First-principles data

When Ti2NbCr3N6 (P3m1, no. 156) is calculated with DFT (r2SCAN), the magnetic moment is 0.6 μ_B/atom.
We ran DFT-PBEsol on a two-dimensional structure of SnS2 and found that its average electron effective mass is 0.37 m_0.